formula  symmetry  case  experimental value  functional  remark  result
SrYZn  P4/nmm  -  -  AM05  -  DOS within ~0.2 eV of E_F 1.237 states/eV per atom
MnCo2Sn  Fm-3m  +3% biaxial strain in the (001) plane, other dimensions held  unstrained MnCo2Sn (L2_1, Fm-3m): ordered moment 4 μB (for Mn)  r²SCAN  -  DOS within ~0.2 eV of E_F 0.639 states/eV per atom; average band velocity magnitude at E_F 3.787 10⁵ m/s; spin polarisation in the vicinity of the Fermi level -20.01 %; highest spin moment of any atom 3.586 Bohr magnetons; E(ε) − E(0) 25.47 meV per atom; average in-plane stress (σ_xx + σ_yy)/2 (tensile > 0) 9.505 GPa
CaCd3  Pm-3m  -  -  HSEsol  -  DOS within ~0.2 eV of E_F 0.476 states/eV per atom; average band velocity magnitude at E_F 9.057 10⁵ m/s
AuCaIr  Imma  -  -  r²SCAN  -  DOS within ~0.2 eV of E_F 0.732 states/eV per atom; Drude ħω_p (rms average over x, y and z) 3.465 eV; ρ × λ (directional average) 15.70 10⁻¹⁶ Ω m²
RhAg4  I4/m  +2.4% uniaxial strain along [001]  -  HSE06  -  DOS within ~0.2 eV of E_F 0.307 states/eV per atom; E(ε) − E(0) 1.976 meV per atom; σ (uniaxial, tension positive) 1.501 GPa
Cu6GaIn  P-6m2  -  -  r²SCAN  -  DOS within ~0.2 eV of E_F 0.298 states/eV per atom
CoFe2  P-3m1  -3% biaxial strain in the (0001) plane  -  HSE06  -  DOS within ~0.2 eV of E_F 0.239 states/eV per atom; spin polarisation in the vicinity of the Fermi level -9.23 %; highest spin moment of any atom 3.217 Bohr magnetons; E(ε) − E(0) 23.93 meV per atom; average in-plane stress (σ_xx + σ_yy)/2 (tensile > 0) -10.88 GPa
CuHfInNi  F-43m  -  -  HISS  -  DOS within ~0.2 eV of E_F 0.269 states/eV per atom; average band velocity magnitude at E_F 6.339 10⁵ m/s
TaNb4VC3  P3m1  -  -  LDA  doubtful: the k-mesh, or the interpolation on it, may be too coarse  DOS within ~0.2 eV of E_F 0.448 states/eV per atom
Ga2NTi6  P-3m1  -  -  PBEsol  -  DOS within ~0.2 eV of E_F 1.062 states/eV per atom; elastic stiffness constant C11 199.6 GPa; elastic stiffness constant C12 138.7 GPa; elastic stiffness constant C13 80.47 GPa; elastic stiffness constant C33 279.9 GPa; elastic stiffness constant C44 48.89 GPa
ZrAgSn  I4mm  -  -  LDA  -  DOS within ~0.2 eV of E_F 0.610 states/eV per atom; average band velocity magnitude at E_F 4.444 10⁵ m/s
GeSi3WZr  P4mm  -  -  HSE06  -  DOS within ~0.2 eV of E_F 0.216 states/eV per atom